Computed values

## amorphous phase of In-Ga-Zn-O with 5:1:3 cation stoichiometry, In atom (bonded to 6 O; 3.99 Å from the defect) at an O vacancy holding one H (charge +1; as H on metal; the missing O was bonded to 2 In, 1 Ga and 1 Zn; nearest metals In at 2.0 Å, In at 2.2 Å, Zn at 2.5 Å, Ga at 2.8 Å and Zn at 3.6 Å)
HSE06 on r²SCAN geometries results
remark: such values missed their lab check, which had only other elements; a learned potential made the glass; the structure isn't a minimum in HSE06
quadrupole coupling C_Q of ¹¹⁵In: -182 MHz

## amorphous InZnO_x (In/Zn = 2/1), In atom (bonded to 5 O and 1 H; to 6 O without the defect; 1.84 Å from the defect) at an O vacancy holding one H (charge +1; as H on metal; the missing O was bonded to 3 In and 1 Zn; nearest metals Zn at 2.2 Å, In at 2.2 Å, In at 2.3 Å, In at 2.3 Å and Zn at 3.4 Å)
DFT-r2SCAN results
remark: such values missed their lab check, which had only other elements; a learned potential made the glass; the sign means little, as η is near 1
quadrupole coupling C_Q of ¹¹⁵In: 168 MHz
field-gradient asymmetry η: 0.92

## amorphous form of InGaZnO4, In atom (with a share of the trapped electrons; neighbours O at 2.11, 2.13, 2.27 and 2.56 Å; nearest metal In at 2.94 Å; 3.6 Å from the defect) at interstitial H (charge -1; as a hydroxyl; nearest metals Zn at 2.2 Å, Ga at 2.2 Å, Ga at 2.6 Å, Zn at 2.8 Å and In at 3.1 Å)
LAK on r²SCAN geometries results
remark: such values missed their lab check, which had only other elements; a learned potential made the glass; metals trap two of the electrons, and in HSE06 such forms are almost never as stable as charge +1; includes a lasting rearrangement of the glass
quadrupole coupling C_Q of ¹¹⁵In: 325 MHz
field-gradient asymmetry η: 0.45

## amorphous In-Ga oxide (In:Ga = 3:1), In atom (bonded to 6 O; 3.82 Å from the defect) at an O vacancy holding one H (charge +1; as H on metal; the missing O was bonded to 2 In and 2 Ga; nearest metals Ga at 2.0 Å, In at 2.1 Å, Ga at 2.3 Å, In at 2.7 Å and Ga at 3.3 Å)
LAK on r²SCAN geometries results
remark: such values missed their lab check, which had only other elements; a learned potential made the glass
quadrupole coupling C_Q of ¹¹⁵In: 309 MHz

## amorphous InZnO_x (In/Zn = 1/2), In atom (bonded to 7 O; to 6 O without the defect; 2.81 Å from the defect) at interstitial H (charge -1; as a hydroxyl; nearest metals Zn at 2.4 Å, Zn at 2.5 Å, In at 2.6 Å, In at 2.6 Å and In at 2.8 Å)
HSE06 on r²SCAN geometries results
remark: such values missed their lab check, which had only other elements; a learned potential made the glass; it may ionize in a larger cell; metals trap two of the electrons, and in HSE06 such forms are almost never as stable as charge +1; includes a lasting rearrangement of the glass
quadrupole coupling C_Q of ¹¹⁵In: 172 MHz

## amorphous phase of In-Ga-Zn-O with 2:1:1 cation stoichiometry, In atom (bonded to 6 O; 2.65 Å from the defect) at an O vacancy (charge +2; the missing O was bonded to 2 In and 2 Zn; nearest metals Zn at 2.2 Å, Zn at 2.4 Å, In at 2.5 Å, In at 2.7 Å and Ga at 2.9 Å)
DFT-r2SCAN results
remark: such values missed their lab check, which had only other elements; a learned potential made the glass; includes a lasting rearrangement of the glass
quadrupole coupling C_Q of ¹¹⁵In: 325 MHz
field-gradient asymmetry η: 0.36

## amorphous phase of In-Ga-Zn-O with 3:1:2 cation stoichiometry, In atom (bonded to 5 O and 1 H; to 6 O without the defect; 2.24 Å from the defect) at interstitial H (charge -1; as H on metal; nearest metals Ga at 1.6 Å, In at 2.2 Å, Zn at 3.2 Å, Zn at 3.3 Å and Zn at 3.3 Å)
DFT-r2SCAN results
remark: such values missed their lab check, which had only other elements; a learned potential made the glass; usually not the lowest form at this charge
quadrupole coupling C_Q of ¹¹⁵In: -236 MHz
field-gradient asymmetry η: 0.78

## amorphous InZnO_x (In/Zn = 5/1), In atom (bonded to 4 O; 3.47 Å from the defect) at interstitial H (charge -1; as H on metal; nearest metals Zn at 1.6 Å, In at 1.9 Å, In at 2.9 Å, Zn at 3.1 Å and In at 3.5 Å)
DFT-r2SCAN results
remark: such values missed their lab check, which had only other elements; a learned potential made the glass; usually not the lowest form at this charge; the sign means little, as η is near 1
quadrupole coupling C_Q of ¹¹⁵In: 325 MHz
field-gradient asymmetry η: 0.92